Simulation summary

Within r²SCAN, Pa2NiIn4Bi2 (I4/mmm) is found to have an atomic volume of 25.3 Å3/atom.
Si: silicon with 4 H added, structure 7be856 was studied in PBEsol, where its energy referenced to the starting point equals -0.33 eV.
Within r²SCAN, Pb3Mg4TiO12 (R3) is found to have a D_calc of 6.88 g/cm3, a ΔE vs. competing phases of 27 meV atom⁻¹ and a cohesive energy of the solid of 4.83 eV per atom.
Within HSE06 multiphonon capture (equal parabolas, linear coupling) plus radiative capture, the (Ba, S) pair in the Al15Ga21N36 host is found to have a log₁₀ C_p of -11.1 cm³/s.
Rb2CdCl4 (I4/mmm) was studied in r2SCAN+rVV10, where its hole self-trapping energy equals 0.87 eV and its energy of the self-trapped hole level above the valence band maximum equals 2.66 eV.
Within r²SCAN, Mg3AlP3 (P6_3mc) is found to have a magnetic moment per atom of 0.00 μ_B/atom.
potassium germanium bromide (R3c) was studied in r2SCAN+rVV10, where its formation energy per atom equals -1.14 eV per atom.
Li2CuSn (F-43m) was studied in r²SCAN, where its formation energy per atom equals -0.33 eV per atom.
Ba3LaBi3 (R3c) (without spin polarization) was studied in PBE, where its calculated bandgap equals 0.57 eV.
Within a learned potential, on slabs that it relaxed and DFT didn't, Ni7Cd2B7 (Imma) is found to have a weighted surface energy ⟨γ⟩ from the Wulff construction (slabs optimised with an ML potential, not with DFT) of 1.32 J m-2, an area fraction of the dominant facet family in the Wulff shape (MLIP-relaxed slabs, no DFT relaxation) of 49 %, a flatness of the Wulff polyhedron based on surface slabs relaxed only with a machine-learned force field of 1.98, an elongation of the Wulff polyhedron based on surface slabs relaxed by a machine-learned force field instead of DFT of 1.08 and a Wulff shape sphericity (MLIP-relaxed slabs, no DFT relaxation) of 0.82.
Within r²SCAN, the (001) Cu3Te2 surface (P4/nmm) is found to have a work function φ of 4.94 eV.
ordered YOBr0.5Cl0.5 (R3m) was studied in r²SCAN, where its formation energy per atom equals -3.33 eV per atom.
lithium potassium tungstate (P6_3) was studied in r²SCAN, where its D_calc equals 3.99 g/cm3, its ΔE vs. competing phases equals 15 meV atom⁻¹ and its cohesive energy of the solid equals 5.48 eV per atom.
potassium tetrasilicate (C2) was studied in HSE06, where its calculated bandgap equals 6.41 eV.
ZnMoO4·H2O (Fddd) was studied in r²SCAN, where its formation energy per atom equals -1.61 eV per atom.
rubidium aluminum molybdate (R-3) was studied in r²SCAN, where its D_calc equals 3.71 g/cm3, its ΔE vs. competing phases equals 25 meV atom⁻¹ and its cohesive energy of the solid equals 5.61 eV per atom.